DFT results

Task: estimate the r2SCAN+rVV10 result for one Kr atom in SiO2 (amorphous, ordinary density, from bond switching) (at one cell's lowest site, centred 2.85 Å from the nearest atom of the undisturbed glass, closest contact Kr to O 3.00 Å, at rest) (remark: the glass is a bond-switching model).
Answer: harmonic wavenumber of the guest with the glass held still (highest mode) 100 cm-1, harmonic wavenumber of the guest with the glass held still (2nd highest mode) 50 cm-1 and harmonic wavenumber of the guest with the glass held still (3rd highest mode) 40 cm-1